At the PBEsol level, Ta2Si3C4Ge in I-4m2 (remark: doubtful) shows a density of states within about 0.2 eV of the Fermi energy of 0.521 states/eV per atom.

According to HISS, V₄ZnAlC₂ in P-6m2, hexagonal has a density of states within about 0.2 eV of the Fermi energy of 0.474 states/eV per atom.

At the r2SCAN level, Ta₃Mo₅ in C2, monoclinic shows a density of states within about 0.2 eV of the Fermi energy of 0.497 states/eV per atom.

According to r2SCAN, ZrAuCl₆ in P-1, triclinic has a density of states within about 0.2 eV of the Fermi energy of 0.565 states/eV per atom.